First-principles data

## Ge2SnSiO8 in P1
DFT (PBE) results
theoretical widest gap near the Fermi level: 3.369 eV
theoretical gap between filled and empty levels: 3.369 eV

## MoN in P63/mmc, neutral Mo-site vacancy (site 2 of 2), 32-site supercell
DFT (PBE) results
density of states within about 0.4 eV of the Fermi level: 0.401 states/eV per atom

## Al3SbP2 in Cc
DFT (PBE) results
highest zone-centre vibration of the computed cell: 418.0 cm⁻¹
energy of mixing from AlP and AlSb in the F-43m structure: 41.54 meV/atom

## Li2RbH3 in P-3m1, Mg-for-Li substitution, 12.5% Mg-doped
DFT (r2SCAN) results
remark: doubtful
net spin moment of the cell: 0.208 μB
largest spin moment on one atom: 0.009 μB